{"formula": "YLaSi2O7", "sg": "C2", "xc": "GGA-PBEsol", "remark": "doubtful", "hole effective mass (harmonic mean over directions) [m_0]": 2.422}
{"formula": "Ruddlesden–Popper Na₂La₂Ti₃O₁₀", "case": "at 2 GPa", "xc": "GGA-PBEsol", "remark": "doubtful", "hole effective mass (harmonic mean over directions) [m_0]": 1.572}
{"formula": "GaBP2", "sg": "R3m", "xc": "r²SCAN+D3(BJ)", "hole effective mass (harmonic mean over directions) [m_0]": 0.261}
{"formula": "In1 N2 Y1", "sg": "I4₁/amd", "xc": "LAK", "hole effective mass (harmonic mean over directions) [m_0]": 0.658}
{"formula": "Au7 Na1 O4", "sg": "C2/m", "xc": "GGA-PBE", "hole effective mass (harmonic mean over directions) [m_0]": 0.455}
{"formula": "GeSi3O8", "sg": "C2", "xc": "GGA-PBEsol", "hole effective mass (harmonic mean over directions) [m_0]": 2.300}
{"formula": "InGa3Se4", "sg": "Cm", "case": "+0.75% uniaxial strain along [100]", "xc": "PBE+D3(BJ)", "hole effective mass (harmonic mean over directions) [m_0]": 0.188, "strain-induced change in total energy [meV/atom]": 0.090, "σ_uniaxial (tensile > 0) [GPa]": 0.222}
{"formula": "Ge2 S1 Se3 Sn2", "sg": "Pm", "case": "+1.6% biaxial strain in the (001) plane", "xc": "rev-vdW-DF2", "hole effective mass (harmonic mean over directions) [m_0]": 0.267, "strain-induced change in total energy [meV/atom]": 2.854, "mean in-plane normal stress in the tension-positive convention [GPa]": 1.180}
{"formula": "NaInCl4", "sg": "R-3m", "xc": "GGA-PBEsol", "remark": "doubtful", "hole effective mass (harmonic mean over directions) [m_0]": 1.706}
{"formula": "As1 Li6 Nb1 O8", "sg": "P2", "xc": "RPBE", "remark": "doubtful", "hole effective mass (harmonic mean over directions) [m_0]": 1.892}
{"formula": "Mo1 S3 Se1 W1", "sg": "P3m1", "case": "-1% biaxial strain in the (0001) plane", "xc": "PBE+D3(BJ)", "hole effective mass (harmonic mean over directions) [m_0]": 0.792, "strain-induced change in total energy [meV/atom]": 3.145, "mean in-plane normal stress in the tension-positive convention [GPa]": -2.858}
{"formula": "zinc-blende gallium monophosphide", "sg": "F-43m", "case": "+3% shear strain between [110] and [001]", "xc": "DFT-LDA", "hole effective mass (harmonic mean over directions) [m_0]": 0.209, "measured": "unstrained GaP (zincblende, F-43m): hole mass 0.5 m_e (300 K)"}
{"formula": "ZrSi3C4", "sg": "P3m1", "xc": "GGA-PBEsol", "hole effective mass (harmonic mean over directions) [m_0]": 0.213}
{"formula": "chalcopyrite lithium selenoindate", "sg": "I-42d", "xc": "SCAN", "hole effective mass (harmonic mean over directions) [m_0]": 0.477}
{"formula": "Cd1 Mg3 O8 Sn2", "sg": "Imm2", "case": "+2.25% shear strain between [010] and [100]", "xc": "GGA-PBE", "remark": "doubtful", "hole effective mass (harmonic mean over directions) [m_0]": 1.206}
{"formula": "SnI₂ (stannous iodide)", "sg": "Pnma", "xc": "DFT-LDA", "hole effective mass (harmonic mean over directions) [m_0]": 0.966}
{"formula": "Ag1 La1 O2", "sg": "R-3m", "case": "on the lattice of KLaO2", "xc": "DFT-LDA", "hole effective mass (harmonic mean over directions) [m_0]": 0.966}
{"formula": "Bi1 Nb1 O6 Sr2", "sg": "Amm2", "xc": "r²SCAN", "hole effective mass (harmonic mean over directions) [m_0]": 1.526}
{"formula": "Cd6 S1 Te6 Zn1", "sg": "Cm", "case": "+1% biaxial strain in the (100) plane", "xc": "GGA-PBE", "hole effective mass (harmonic mean over directions) [m_0]": 0.168}
{"formula": "Al6P5As", "sg": "Cm", "case": "on the lattice of Ga6P5As", "xc": "optB88-vdW", "hole effective mass (harmonic mean over directions) [m_0]": 0.363}
{"formula": "SiO2", "sg": "I41/amd", "xc": "GGA-PBEsol", "remark": "doubtful", "hole effective mass (harmonic mean over directions) [m_0]": 2.459}
{"formula": "Sn2PbZrO6", "sg": "Fm-3m", "xc": "r²SCAN", "hole effective mass (harmonic mean over directions) [m_0]": 0.501}
{"formula": "In3GaO6", "sg": "R3", "case": "-1% biaxial strain in the (0001) plane", "xc": "GGA-PBEsol", "remark": "doubtful", "hole effective mass (harmonic mean over directions) [m_0]": 1.550}
{"formula": "HgZnS2", "sg": "Cm", "xc": "GGA-PBE", "hole effective mass (harmonic mean over directions) [m_0]": 0.175}
{"formula": "Li1 Na1 Nb1 S6 Ta1", "sg": "R3", "xc": "GGA-PBEsol", "hole effective mass (harmonic mean over directions) [m_0]": 1.020}
{"formula": "Al1 As1 P1 Tl1", "sg": "R3m", "xc": "SCAN", "hole effective mass (harmonic mean over directions) [m_0]": 0.089}
{"formula": "Bi1 Cs2 F6 In1", "sg": "Fm-3m", "xc": "PBEsol+D3(BJ)", "hole effective mass (harmonic mean over directions) [m_0]": 0.269}
{"formula": "Cs2 F6 Na1 Sc1", "sg": "Fm-3m", "xc": "r²SCAN", "remark": "doubtful", "hole effective mass (harmonic mean over directions) [m_0]": 4.800}
{"formula": "Al1 In1 O3", "sg": "R-3c", "xc": "GGA-PBEsol", "hole effective mass (harmonic mean over directions) [m_0]": 1.738, "Hill-averaged shear modulus GH [GPa]": 76.42, "VRH Young's modulus [GPa]": 203.0, "stiffness matrix element C11 [GPa]": 328.9, "stiffness matrix element C12 [GPa]": 228.9}
{"formula": "In4GaP5", "sg": "Imm2", "xc": "r²SCAN", "hole effective mass (harmonic mean over directions) [m_0]": 0.196}
{"formula": "K1 La1 O6 Zr2", "sg": "Imm2", "xc": "GGA-PBE", "remark": "doubtful", "hole effective mass (harmonic mean over directions) [m_0]": 4.817}
{"formula": "cubic PbHfO3", "sg": "Pm-3m", "xc": "vdW-DF-C09", "remark": "doubtful", "hole effective mass (harmonic mean over directions) [m_0]": 1.624}